Compound; Space group; Theory; Average volume per atom [Å3/atom]
In₂GaAlSbAs₂P; Cm, no. 8; DFT-PBEsol; 26